Simulation summary

## Al$_8$CoFe$_2$ (C2/m)
r2SCAN results
magnetic moment: 0.0 μB/atom

## CdCu$_2$GeSe$_3$Te (Cm)
HSE06 results
computed band gap: 0.8 eV

## Ba2AgAu4Si3 (P-4m2)
r2SCAN results
nearest neighbours (Au–Si): 2.51 Å
nearest neighbours (Ag–Au): 2.71 Å
nearest neighbours (Ba–Au): 3.45 Å

## H$_4$K$_2$Mg (I4/mmm)
r2SCAN results
bulk over shear modulus: 1.30
longitudinal sound speed: 5.52 km/s
transverse sound speed: 3.40 km/s
mean sound speed: 3.75 km/s
Debye temperature: 448 K
minimum lattice thermal conductivity: 1.1 W/(m K)

## LiBa2Al(CN2)4 (P212121)
r2SCAN results
gap slope with pressure: 52.1 meV/GPa
computed gap slope with log volume: -2.31 eV
computed least direct gap slope with log volume: -2.57 eV
hydrostatic bulk modulus: 44.4 GPa

## MoO$_6$Sc$_2$ (P4$_2$/mnm)
r2SCAN results
r2SCAN gap without the coupling: 2.14 eV

## Rh$_2$Si$_2$U (I4/mmm)
r2SCAN results
absorption of a small sphere in water (400 to 700 nm): 17 μm²/μm³
absorption of a small sphere in water (700 to 1350 nm): 3.8 μm²/μm³

## CoNiZr$_2$ (P$\bar{1}$)
r2SCAN results
interband ε2 (0.5 eV): 64
interband ε2 (0.75 eV): 46
interband ε2 (1 eV): 41
interband ε2 (1.25 eV): 37
interband ε2 (1.5 eV): 32
interband ε2 (2 eV): 23

## Fe$_2$Pd$_2$Pt$_5$ (C2/m)
r2SCAN results
sizes of spin moments (with spin-orbit coupling, Fe): 3.45 μB
sizes of spin moments (with spin-orbit coupling, Pd): 0.30 μB
sizes of spin moments (with spin-orbit coupling, Pt): 0.33 μB
net spin moment (with spin-orbit coupling): 8.86 μB per formula unit

## Fe$_3$Ge (Pmmn)
r2SCAN results
interband ε2 (0.5 eV): 75
interband ε2 (0.75 eV): 51
interband ε2 (1 eV): 34
interband ε2 (1.25 eV): 25
interband ε2 (1.5 eV): 21
interband ε2 (2 eV): 18

## BrCa$_4$PS$_2$ (P2/m)
r2SCAN shifted to the HSE06 gap results
refractive index at long wavelengths: 2.29
electronic permittivity: 5.22
refractive index at 589 nm: 2.46
birefringence at long wavelengths: 0.052
birefringence at 589 nm: 0.146
onset of direct absorption at 1 per μm: 1.88 eV

## ORaSZn (Cmcm)
r2SCAN results
field gradient Vzz (O): 7.78 ×10²¹ V/m²
field gradient's asymmetry (O): 0.08
quadrupole coupling size (O): 4.81 MHz
highest NQR line (O): 1.44 MHz
field gradient Vzz (S): 7.70 ×10²¹ V/m²
field gradient's asymmetry (S): 0.92

## Bi$_4$Pt$_3$Rh (P2/m)
r2SCAN results
remark: metallic, and in good metals electrons carry most of the heat
bulk over shear modulus: 3.47
longitudinal sound speed: 3.43 km/s
transverse sound speed: 1.57 km/s
mean sound speed: 1.77 km/s
Debye temperature: 186 K
minimum lattice thermal conductivity: 0.46 W/(m K)

## CsScTe$_2$ (R$\bar{3}$m)
r2SCAN+rVV10 results
hole mass (in the ab plane): 0.32 m_e
hole mass (along c): 3.1 m_e

## CuNi$_5$Se$_8$ (F$\bar{4}$3m)
HSE06 results
computed band gap: 0.0 eV

## HfSb (P2$_1$3)
r2SCAN results
field gradient Vzz (Hf): 6.67 ×10²¹ V/m²
field gradient's asymmetry (Hf): 0.00
quadrupole coupling size (Hf): 543 MHz
highest NQR line (Hf): 116 MHz
field gradient Vzz (Sb): -5.04 ×10²¹ V/m²
field gradient's asymmetry (Sb): 0.00

## Rb3Li2ZnF9 (P-3m1)
r2SCAN results
permittivity at 633 nm (ε1): 1.6
permittivity at 633 nm (ε2): 0.09

## Ca2IrGa3 (P63/mmc)
r2SCAN results
states at the Fermi level per eV per atom of its element (Ca 3d): 0.26
states at the Fermi level per eV per atom of its element (Ir 5d): 0.44
states at the Fermi level per eV per atom of its element (Ga 4s): 0.029
states at the Fermi level per eV per atom of its element (Ga 4p): 0.38

## CuMgMn3O8 (Cm)
r2SCAN+U results
elastic constant (C44): 66.5 GPa
elastic constant (C55): 60.9 GPa
elastic constant (C66): 46.2 GPa
elastic constant (C15): -18.2 GPa
elastic constant (C25): 12.7 GPa
elastic constant (C35): 18.9 GPa

## Ge$_2$Li$_4$N$_6$Yb$_3$ (C2/m)
HSE06 results
computed band gap: 1.6 eV

## Au$_2$FeNi (P4mm)
r2SCAN results
sizes of spin moments (with spin-orbit coupling, Fe): 3.19 μB
sizes of spin moments (with spin-orbit coupling, Ni): 0.75 μB
net spin moment (with spin-orbit coupling): 3.87 μB per formula unit

## Ga$_2$LaPdPt$_2$ (Cmmm)
r2SCAN results
states at the Fermi level: 0.38 per eV per atom

## Pt$_2$Se$_3$Tl (P$\bar{3}$m1)
r2SCAN results
band centre from the valence band top (filled shells, Se 4p): -3.48 eV

## Mo$_3$Sc (Immm)
r2SCAN results
absorption of a small sphere in water (400 to 700 nm): 11 μm²/μm³
absorption of a small sphere in water (700 to 1350 nm): 3.4 μm²/μm³

## Se$_5$Sm$_2$U (Pnma)
r2SCAN+rVV10 shifted to the HSE06 gap results
refractive index at long wavelengths: 2.90
electronic permittivity: 8.43
refractive index at 589 nm: 3.26
birefringence at long wavelengths: 0.173
birefringence at 589 nm: 0.469
onset of direct absorption at 1 per μm: 1.47 eV

## AlO$_6$Sr$_2$V (Fm$\bar{3}$m)
r2SCAN results
volume: 11 Å³/atom

## ordered CsI$_{0.2}$Br$_{0.8}$ (I4/mmm)
r2SCAN shifted to the HSE06 gap + spin-orbit coupling results
refractive index at long wavelengths: 1.64
electronic permittivity: 2.68
refractive index at 589 nm: 1.67
birefringence at long wavelengths: 0.000
birefringence at 589 nm: 0.000
Abbe number: 33

## Pd$_3$Sb$_4$Sr$_2$Ti (P$\bar{4}$m2)
r2SCAN results
computed band gap: 0.0 eV

## Ca$_2$CuNPt (P4/mmm)
r2SCAN results
interband ε2 (3 eV): 11
interband ε2 (5 eV): 3.1

## Nb$_5$Si$_4$ (P6$_3$/mcm)
r2SCAN results
interband ε2 (3 eV): 15
interband ε2 (5 eV): 11

## HoMnO$_6$Te (C2/c)
r2SCAN+U results
nearest neighbours (Te–O): 1.89 Å
nearest neighbours (Mn–O): 1.94 Å
nearest neighbours (Ho–O): 2.24 Å

## Al$_{12}$Mg$_{16}$Mo (R3m)
r2SCAN results
resistivity times mean free path along worst axis: 34.1 ×10⁻¹⁶ Ω m²
spin polarisation of current: -11 %